DFT results

Task: estimate the the study of doping limits (r²SCAN, against HSE06's band edges) result for BaSrAu4O8 [I-4].
Answer: p-type pinning energy relative to the VBM -0.97 eV and depth of the n-type pinning level below the bottom of the conduction band -0.09 eV

Q: What does the study of doping limits (r²SCAN+rVV10, against HSE06's band edges) give for Al5 Li1 Mg2 Te10 [I-4]?
A: The p-type pinning energy relative to the VBM is 0.87 eV, the depth of the n-type pinning level below the bottom of the conduction band is 1.30 eV and the lower of the two doping limits, each measured into the gap from its band edge is 0.87 eV.

Task: estimate the the study of doping limits (r²SCAN, against HSE06's band edges) result for Hf1 Mg1 Na2 Te4 [P2/m].
Answer: p-type pinning energy relative to the VBM 0.23 eV and depth of the n-type pinning level below the bottom of the conduction band -0.37 eV

Q: What does the study of doping limits (r²SCAN, against HSE06's band edges) give for Al1 In3 O6 [R-3]?
A: The p-type pinning energy relative to the VBM is 0.95 eV and the depth of the n-type pinning level below the bottom of the conduction band is -1.39 eV.